freestanding (101)-oriented tetragonal HfO2 (P42/nmc) thin film with a thickness of 8 cation layers, indices w.r.t. 3.6×3.6×5.2 Å cell, O swapped for 2 F on both sides, 4× per side per 45 Å²; r2SCAN+rVV10 (remark: not checked against measurements; it may have no barrier to the lower form; only metastable; the k-mesh can miss a band edge); electron affinity (E_vac − bulk E_C), higher-E_vac face 4.82 eV; depth of the bulk conduction band minimum below vacuum on the lower-vacuum-level side 4.78 eV
unsupported (11-20)-oriented slab of 7 cation layers from the P-3m1 hexagonal polymorph of La2O3, hkl relative to a 3.9 Å × 3.9 Å × 6.1 Å cell, unpassivated; HSE06 on r2SCAN+rVV10 geometries (remark: not checked against measurements; the k-mesh can miss a band edge); average bulk-based EA of the two surfaces -0.41 eV
10-cation-layer free-standing (001) slab of α-PbO2-structured SnO2 (Pbcn), hkl relative to a 4.7 Å × 5.7 Å × 5.2 Å cell, unpassivated; one-shot HSE06 on r2SCAN+rVV10 orbitals and geometries (remark: not checked against measurements; the k-mesh can miss a band edge); average bulk-based EA of the two surfaces 5.96 eV